Crystal, Space group, Case, Theory, Result
tetragonal CsAuCl3 perovskite, I4/mmm, conduction electrons, HSE06 with spin–orbit coupling, thermopower S with 1e+18 carriers/cm³ at 600 K -592 μV K⁻¹; thermopower S with 1e+19 carriers/cm³ at 600 K -394 μV K⁻¹; thermopower S with 1e+20 carriers/cm³ at 600 K -198 μV K⁻¹; thermopower S with 1e+21 carriers/cm³ at 600 K -41 μV K⁻¹
PtS4F, P-1, p-type carriers, HSE06 with spin–orbit coupling, thermopower S with 1e+18 carriers/cm³ at 600 K 677 μV K⁻¹; thermopower S with 1e+19 carriers/cm³ at 600 K 480 μV K⁻¹; thermopower S with 1e+20 carriers/cm³ at 600 K 289 μV K⁻¹; thermopower S with 1e+21 carriers/cm³ at 600 K 127 μV K⁻¹
In2AlF9, P321, p-type carriers, r2SCAN with spin–orbit coupling, thermopower S with 1e+18 carriers/cm³ at 600 K 856 μV K⁻¹; thermopower S with 1e+19 carriers/cm³ at 600 K 657 μV K⁻¹; thermopower S with 1e+20 carriers/cm³ at 600 K 459 μV K⁻¹; thermopower S with 1e+21 carriers/cm³ at 600 K 260 μV K⁻¹
cadmium hexacyanoosmate(II), P-31m, p-type carriers, r2SCAN with spin–orbit coupling, thermopower S with 1e+18 carriers/cm³ at 600 K 658 μV K⁻¹; thermopower S with 1e+19 carriers/cm³ at 600 K 460 μV K⁻¹; thermopower S with 1e+20 carriers/cm³ at 600 K 270 μV K⁻¹; thermopower S with 1e+21 carriers/cm³ at 600 K 116 μV K⁻¹
Li2MgBr4, Cmmm, p-type carriers, r2SCAN with spin–orbit coupling, thermopower S with 1e+18 carriers/cm³ at 600 K 747 μV K⁻¹; thermopower S with 1e+19 carriers/cm³ at 600 K 549 μV K⁻¹; thermopower S with 1e+20 carriers/cm³ at 600 K 352 μV K⁻¹; thermopower S with 1e+21 carriers/cm³ at 600 K 166 μV K⁻¹
MgGeP2, I-42d, holes, r2SCAN with spin–orbit coupling, thermopower S with 1e+18 carriers/cm³ at 600 K 607 μV K⁻¹; thermopower S with 1e+19 carriers/cm³ at 600 K 413 μV K⁻¹; thermopower S with 1e+20 carriers/cm³ at 600 K 243 μV K⁻¹; thermopower S with 1e+21 carriers/cm³ at 600 K 115 μV K⁻¹
Hg2Ge2As3P, C2, electrons, HSE06 with spin–orbit coupling, thermopower S with 1e+18 carriers/cm³ at 600 K -67 μV K⁻¹; thermopower S with 1e+19 carriers/cm³ at 600 K -62 μV K⁻¹
K2B2S7, C2/c, p-type carriers, r2SCAN with spin–orbit coupling, thermopower S with 1e+18 carriers/cm³ at 600 K 710 μV K⁻¹; thermopower S with 1e+19 carriers/cm³ at 600 K 512 μV K⁻¹; thermopower S with 1e+20 carriers/cm³ at 600 K 316 μV K⁻¹; thermopower S with 1e+21 carriers/cm³ at 600 K 136 μV K⁻¹